DFT results

Q: What does PBEsol at r²SCAN's lattice give for the P-N pair (PSi–NO) in quartz (SiO₂) [P3₂21, trigonal] (q = +1, point group C1)?
A: The mean separation of the defect's phosphorus atom from 3 neighbouring oxygen atoms is 1.549 Å and the bond length r(N–P) in the defect centre is 1.609 Å.